r2SCAN+rVV10 gives the reaction C=C + HBr → C(Br)-CH of one molecule with one C=C bond in hydrogenated amorphous carbon (a-C:H) with 36% H (modelled as C96H54) (at one 1.34 Å bond picked for a low transition state, with the attacked C bonded to 3 C, and the double bond's other C to 1 H and 2 C at angles of 119° and 126° to the bond, with the molecule beside it, before it reacts) (remark: the glass is a bond-switching model) a distance from the attacked C to the double bond's other C of 1.34 Å, a C(attacked)–Br(molecule) distance of 3.08 Å, a distance between the Br of the molecule and the transferred H of 1.45 Å and a distance from the double bond's other C to the transferred H of 4.41 Å.